Computed values

| formula | symmetry | system | functional | remark | energy relative to the Pmm2 order with 44% unlike pairs [meV/atom] |
|---|---|---|---|---|---|
| orthorhombic TaHfW2N4 | Pmm2, #25 | Pmm2-type order, 22% pairs of dissimilar atoms | WC | doubtful: it includes the strain energy of another functional's geometry | 48.96 |
| monoclinic W2MoCrC4 | Cm, #8 | - | WC | doubtful: it includes the strain energy of another functional's geometry | -3.868 |